First-principles data

Crystal; Symmetry; Case; Method; Remark; Result
α-quartz GeO2; P3121; Hf on Ge's site next to Si on Ge's site, charge +1, spin 1/2, about C1 symmetry, nucleus: Hf with 4 O at 1.90 to 2.10 Å, part of the defect, 2.1 Å from the atom with the most spin; hybrid DFT (HSE06); "HSE06, which gave the structure, may spread the hole too far; the isotropic part lacks core polarization"; "¹⁷⁷Hf isotropic hyperfine parameter a_iso -24.3 MHz; ¹⁷⁷Hf anisotropic hyperfine parameter b (A∥ = a + 2b) 1.38 MHz"
clean adatom-bearing Si(111)-2×2; -; "band of the Si-H stretch of SiH bonded to three Si (mixed with the antisymmetric Ge-H stretch of GeH3 bonded to Si; one mode per cell) at the reacting site after the step GeH4(g) → GeH3* + H* (at an adatom and the nearest rest atom (bare Si and bare Si)), 1.5 nm² surface cell"; DFT-PBEsol; "not checked against measurements; the product may have lower forms; rough, from few k-points"; IR intensity per cell summed over both in-plane directions 1.2 km/mol
N dangling bond (backed by two Si) near the interface of Si3N4 on GaN(1-100); -; 3.4 Å into the amorphous Si3N4 from interface 2, total charge 0, reaction: N• + H2 → N-H + H; r2SCAN+rVV10; "one path at one site in one model; the released atom ends up bonded, not free; more than one step, with one saddle converged; not checked against measurements"; ETS relative to neutral DB + H₂(g) 0.43 eV
gaseous Te(NCO)2; -; name: bis(isocyanato)tellurium; binary-encounter-Bethe (BEB) theory on G0W0 levels//ωB97X-D3(BJ); this method missed its lab check; peak value of the total electron ionisation cross-section Q_ion 13.7 Å²
cubic OsAl; Pm3̄m, #221; free-standing wire, 0.59 nm across and running along [100],, wire stoichiometry Al₃Os₃, 6 atoms in the 1D unit cell, temperature 300 K, axial current flow; DFT (r2SCAN); "not checked against measurements; magnetic here, unlike the bulk, perhaps spuriously; its moments gain little, and may vanish with more k-points"; "Sharvin conductance 3.62 G₀; area-specific ballistic conductance G_bal/A 1.04 ×10¹⁵ S/m²; Sharvin conductance per unit area relative to the bulk value 0.827; conductivity ratio σ/σ_bulk assuming equal, constant relaxation times 0.563; majority-spin fraction of the ballistic conductance 30 %"
zinc-blende InP; -; complex formed by B replacing In and a H interstitial defect (B_{In}–Hᵢ), defect charge of -1; DFT (r2SCAN); "such values missed their lab check, which had only other elements; one k-point can split like atoms by about 0.3 eV"; "initial-state contribution to the P 2p XPS binding-energy shift from the pristine crystal, averaged over 3 atoms 2.1 Å from the defect centre -0.02 eV; initial-state contribution to the In 3d XPS binding-energy shift from the pristine crystal, averaged over 3 atoms 3.3 Å from the defect centre -0.30 eV; P 2p initial-state CLS (binding-energy scale, perfect-crystal reference) of one atom at a distance of 3.4 Å from the defect centre -0.83 eV; initial-state contribution to the P 2p XPS binding-energy shift from the pristine crystal, averaged over 3 atoms 3.9 Å from the defect centre -0.28 eV; initial-state contribution to the In 3d XPS binding-energy shift from the pristine crystal, averaged over 4 atoms 4.2 Å from the defect centre -0.07 eV; initial-state contribution to the In 3d XPS binding-energy shift from the pristine crystal, averaged over 3 atoms 5.1 Å from the defect centre -0.46 eV"
In-Zn-O in the amorphous phase (In:Zn at. ratio 1:3); -; "Zn atom (bonded to 3 O; to 4 O without the defect; 2.89 Å from the defect) at an O vacancy with one H 3.9 Å away (charge -1; as H on metal; the missing O was bonded to 1 In and 3 Zn; the metals nearest to the vacant site are Zn at 1.5 Å, Zn at 1.7 Å, Zn at 1.8 Å, Zn at 2.6 Å and Zn at 2.9 Å)"; HSE06 on r2SCAN geometries; "such values missed their lab check; a learned potential made the glass; metals trap two of the electrons, and in HSE06 such forms are almost never as stable as charge +1"; ⁶⁷Zn quadrupole coupling constant (C_Q) 46.4 MHz
β-Si3N4(0001) with 6.0 OH and 6.0 NH per nm²; -; "Hf atom (in C12H33HfN4; bonded to 4 N, and to O of the surface) of reacted Hf(NEtMe)4 (turned into C12H33HfN4 (with H from the slab, on O)), coverage 0.67 per nm²"; r2SCAN ΔSCF on r2SCAN+rVV10 geometries; "not checked against measurements; the surface is metastable, as it has a lower form; other products may be lower; less sure for a transition metal in a compound"; "shift in Hf 4f7/2 binding energy from that of Hf with 4 N nearest neighbours in Hf(NEtMe)4 vapour 1.23 eV; Hf 4f7/2 initial-state shift vs. Hf bonded to 4 N in gas-phase Hf(NEtMe)4 2.02 eV; final-state term of the Hf 4f7/2 CLS (total minus initial-state part) relative to Hf bonded to 4 N in gaseous TEMAH -0.79 eV"
reaction of HF with SiF₃–NHSi(CH₃)₃ (model compound for SiCN) that cleaves the Si–N linkage in aqueous solution; -; plus 3 explicit H2O, etchant conc. 1 M, proceeding associatively; ωB97M-V/SMD//B3LYP-D4; "this method missed its lab check; ωB97M-V's Si-N barriers are far below those from measured etch rates"; "ΔE‡_elec(gas) contribution to ΔG‡ (25 °C) 104.2 kJ/mol; continuum solvation contribution to the Gibbs energy of activation at 25 °C -28.5 kJ/mol; ΔZPE term of the free-energy barrier ΔG‡ at 25 °C -8.3 kJ/mol; thermal enthalpy contribution to the Gibbs free energy of activation at 25 °C -0.7 kJ/mol; entropy term (-TΔS) of the free energy barrier at 25 °C 0.1 kJ/mol"
amorphous Ga-Zn oxide (Ga:Zn = 1:5); -; "O atom (bonded to 4 Zn; 3.11 Å from the defect) at an O vacancy holding two H (charge +2; as one H on metal and a hydroxyl; the missing O was bonded to 4 Zn; nearest metals Zn at 1.9 Å, Zn at 2.0 Å, Zn at 2.4 Å, Zn at 2.7 Å and Zn at 3.5 Å)"; DFT (r2SCAN); "not checked against measurements; a learned potential made the glass; without the cell's charged background, about 0.2 eV higher per unit of positive charge; with the core hole its sign may differ"; "initial-state contribution to the O 1s binding energy shift from the average over O atoms in the defect-free film 0.29 eV; initial-state O 1s core-level binding energy shift relative to the same atom in the defect-free structure 0.37 eV"
low-density amorphous InGaZnO₄ (5.24 g/cm³); -; "Ga atom (bonded to 4 O; 3.49 Å from the defect) at an O vacancy holding two H (charge 0; as two H on metals; the missing O was bonded to 1 In, 1 Ga and 1 Zn; nearest metals Ga at 1.7 Å, Zn at 2.0 Å, In at 2.6 Å, Zn at 3.0 Å and In at 3.6 Å)"; LAK on r2SCAN geometries; "such values missed their lab check; a learned potential made the glass; includes a lasting rearrangement of the glass"; C_Q (e²qQ/h) of ⁷¹Ga 6.7 MHz
quartz (SiO₂); P3₂21, #154; complex formed by Al replacing Si and a Li interstitial defect (Al_{Si}–Liᵢ), charge -1, spin 1/2, about C1 symmetry, nucleus: O with 2 Si at 1.60 to 1.67 Å, 1.67 Å from the atom with the most spin; hybrid DFT (HSE06); this charge is never the stable one; "¹⁷O hyperfine coupling (Axx + Ayy + Azz)/3 -98.2 MHz; electron–nuclear dipolar coupling constant T for ¹⁷O (A∥ = A_iso + 2T) -14.7 MHz; CQ(¹⁷O) -4.93 MHz; asymmetry parameter η 0.44; ∫(ρ↑ − ρ↓) dV over the atom's Voronoi cell 0.112 electrons; Ns↑ − Ns↓ in the atom's PAW sphere 0.011 electrons"
Si2H6 adsorbed on Mo(321) precovered with 7.2 Cl per nm²; -; 1.11 nm² cell; optB88-vdW//rev-vdW-DF2; "the same calculation in rev-vdW-DF2 missed its lab check on clean surfaces; the layer rearranges into a higher form than its reference, and a lower one may exist; an adsorbed state may be short-lived; it may split as it lands"; "adsorption energy E_ads (negative = bound) -0.65 eV; change in E_ads with respect to the pristine surface (positive = less strongly bound) 1.88 eV"
KNbO₃ with the perovskite structure; -; (111) epitaxial film at a biaxial misfit strain of -2%, R3m phase; r2SCAN+rVV10; not checked against measurements; "strain energy with respect to the stress-free structure 46.6 meV per formula unit; average in-plane stress (tensile positive) -6.3 GPa"
Ga-Zn-O in the amorphous phase (Ga:Zn at. ratio 1:2); -; "Zn atom (bonded to 4 O; 3.91 Å from the defect) at interstitial H (charge +1; as a hydroxyl; nearest metals Ga at 2.3 Å, Zn at 2.4 Å, Ga at 2.4 Å, Ga at 2.6 Å and Zn at 2.7 Å)"; HSE06 on r2SCAN geometries; "such values missed their lab check; a learned potential made the glass"; ⁶⁷Zn quadrupole coupling constant (C_Q) 43.1 MHz
β-Ga₂O₃; -; complex formed by C replacing O and Zn replacing Ga (C_{O}–Zn_{Ga}), charge 0, spin 1/2, on the Ga site with 4 O at a mean 1.84 Å and the O site with 3 Ga at a mean 1.87 Å, about C1 symmetry, nucleus: O with 1 Zn at 1.95 Å and 3 Ga at 1.97 to 2.02 Å, 2.92 Å from the atom with the most spin; DD-PBE0 on HSE06 geometries; -; "¹⁷O hyperfine coupling (Axx + Ayy + Azz)/3 -14.0 MHz; electron–nuclear dipolar coupling constant T for ¹⁷O (A∥ = A_iso + 2T) -5.59 MHz; CQ(¹⁷O) -0.56 MHz; ∫(ρ↑ − ρ↓) dV over the atom's Voronoi cell 0.032 electrons"
hexagonal GaN; -; complex formed by Li replacing Ga and a F interstitial defect (Li_{Ga}–Fᵢ), spin state with total moment 0 μB for defect charge +1 and 1 μB for defect charge 0; HISS; "the same atoms are lower as another defect; the spin is unsure; may be a broken-symmetry spin state; such values missed their lab check"; 0 K emission peak width (FWHM) for capture of a CBM electron by the +1 charge state 0.45 eV
monoclinic HfO2; P21/c; Ba on Hf's site next to Ta on Hf's site, net spin 0 μB at charge +1 and 1 μB at charge 0; hybrid DFT (HSE06); "one charge is never the lowest (negative U); such energies were too low in their lab check"; vertical optical emission energy, conduction band to defect, charge +1 before capture 0.24 eV
amorphous In-Ga-Zn oxide (In:Ga:Zn = 1:4:1); -; O atom (bonded to 3 Ga at 1.81 to 1.95 Å), defect-free, quenched sample 7; HSE06 on r2SCAN geometries; "such values missed their lab check; a learned potential made the glass"; C_Q(¹⁷O) 6.20 MHz
aluminum silicate model compound Si(OH)₃-OAl(OH)₂(H₂O) undergoing neutral Si–O hydrolysis in aqueous medium; -; pure water, 3 explicit water molecules added, via the associative pathway; ωB97M-V/SMD//B3LYP-D4; "this method missed its lab check; includes the metal's uptake of water; the metal may hold too few waters; forms with a further bridge, which can be much lower, were left out"; Eel(TS2, H transfer) − Eel(separated reactants) -7.5 kJ/mol
cubic RhAl; Pm3̄m, #221; random substitution of aluminum by magnesium, concentration 12% on the aluminum sublattice, 6.1 per 100 sites overall; DFT-PBEsol; -; "typical nearest-neighbor distance d(Mg–Mg) 3.38 Å; typical interatomic distance from magnesium to the closest aluminum atom 2.96 Å; typical interatomic distance from magnesium to the closest rhodium atom 2.60 Å; typical nearest-neighbor distance d(Al–Al) 2.98 Å; typical interatomic distance from aluminum to the closest rhodium atom 2.54 Å; typical nearest-neighbor distance d(Rh–Rh) 2.94 Å"
Si₀.₅Ge₀.₅(100)(2×1) with one H at each end of every dimer, after taking up 4.9 × 10¹⁴ HCl/cm²; -; recoil ejection of SiHCl2 from the surface, SiHCl₂ launched as a whole with 2.918 eV along the outward normal, its Si having 1 bond to surface Ge and lying 2.42 Å below the outermost atom, 1.22 nm² surface cell, T = 0 K, single trajectory; r2SCAN molecular dynamics; may be off, as the trajectory didn't conserve energy well; "PE gain (t = 22.79 fs) 0.47 eV; PE gain (t = 49.19 fs) 1.19 eV; PE gain (t = 82.19 fs) 1.94 eV; PE gain (t = 132.79 fs) 2.36 eV; PE gain (t = 220.79 fs) 2.38 eV; PE gain (t = 352.79 fs) 2.53 eV"
Zr diffusion along the Cu(111)/Ta-terminated WC-type TaN(0001) coincidence interface; -; 4:3 coincidence cell, rotation angle 30°, TaN strained by -0.6% and -0.6%; DFT-PBEsol; "the same calculation in r2SCAN missed its lab check; an idealized interface"; "migration energy of the Zr–vacancy pair on Cu sites along [1̄01] 0.84 eV; migration energy of the Zr–vacancy pair on Cu sites along [12̄1] 0.84 eV"
clean (110) facet of RuAl; -; ordered monolayer of the sulfonic acid C4H10O3S (R-SO3H → RSO3* + ½ H2, R = butyl), 3.19 × 10¹⁴ molecules/cm², 2 per cell; BEEF-vdW on rev-vdW-DF2 geometries; "this kind of calculation missed its lab check; r2SCAN+rVV10's magnetism here may be an artefact; such changes were mostly too negative"; ΔΦ -1.91 eV